crystal	space group	experimental value	method	ΔEf [eV per atom]
K2FeO4	P-3m1	K2FeO4 (Pnma): formation enthalpy -1027 kJ/mol	r²SCAN	-1.5
KHSO4	P212121	KHSO4 (Pbca): formation enthalpy -277.1 kcal/mol	r²SCAN	-1.7
SrCu2GeS4	I-42m	-	r²SCAN	-0.9
AlVO4	P-1	-	r²SCAN	-2.9
TaMnSi	P-62m	-	PBE	-0.6
WTcCl7	C2/m	-	r²SCAN+U+rVV10	-1.0
Ba3Cu5O10	P-1	-	r²SCAN	-1.5
Th2Pd2Sn	C2/c	-	r²SCAN	-0.8
NaLiMgSn	F-43m	-	r²SCAN	-0.3
PbO	Fm-3m	PbO (β (yellow)): formation enthalpy -51.94 kcal/mol (298 K)	r²SCAN	-1.0
Ti2NbB6	P6/mmm	-	PBE	-1.0
Ba2Bi2Te	Fmmm	-	PBE	-1.0